Crystal  Symmetry  Theory  Remark  Result
C2H9N9O  P-1  r2SCAN+rVV10  -  density of states effective mass for electrons 11 m_e; N$_{c}$ at room temperature 8.8e+20 cm⁻³; energy separation to the next conduction band 0.08 eV; valence-band hole effective mass 20 m_e; m$_{dh}$* 18 m_e; N$_{v}$ at room temperature 2e+21 cm⁻³
Nb$_{5}$Se$_{8}$  P6$_{3}$/mmc  r2SCAN  -  magnetic polarization J 0.062 T; Fermi-level spin polarization 22 %
PmP$_{3}$O$_{9}$  Cc  r2SCAN  4f levels left out  E$_{hull}$ 24 meV/atom; mass density 3.15 g/cm³
ScW2  Fd-3m  r2SCAN  -  Drude plasma energy ħΩ_p 5.25 eV; RMS Fermi velocity 4.36 ×10⁵ m/s; ρ$_{0λ}$ product 8.33 ×10⁻¹⁶ Ω m²